crystal & system & theory & result \\
\hline
third intermediate in the aqueous cleavage of the In-O bond of In(OH)2(H2O)-OIn(OH)2(H2O) (a cluster model of In2O3) by H3PO4 & 3 further explicit waters, etchant at 1 mol/L, a path on which the metal first binds the new group; at this point: with the bond whole and a new group other than water on the metal & B3LYP-D4/C-PCM & interatomic distance r(In-O) for the bond to the departing group 2.214 angstrom \\
second transition state in the aqueous cleavage of the In-O bond of In(OH)2(H2O)-OGa(OH)2(H2O) (a cluster model of an oxide of In, Ga, Zn or Sn, such as IGZO or ITO) by F⁻ & 3 further explicit waters, etchant at 1 mol/L, a path on which the metal first binds the new group; at this point: In-O breaks & B3LYP-D4/C-PCM & interatomic distance r(In-O) for the bond to the departing group 2.866 angstrom; absolute value of the imaginary frequency 131 cm-1 \\